First-principles data

Calculations on BeAl2S4 [I-4] with HSE06 (remark: without LO-TO splitting) yield a maximum zone-center phonon frequency (no LO-TO splitting) of 552 cm-1.
Calculations on tetragonal trisodium phosphate with r2SCAN (remark: without LO-TO splitting) yield a maximum zone-center phonon frequency (no LO-TO splitting) of 1098 cm-1.
With r2SCAN+rVV10, we obtain for KRbSe [P-62m] (remark: without LO-TO splitting) a maximum zone-center phonon frequency (no LO-TO splitting) of 143 cm-1.
With r2SCAN, we obtain for Ba2F7Li3 [P-421m] (remark: without LO-TO splitting) a maximum zone-center phonon frequency (no LO-TO splitting) of 603 cm-1.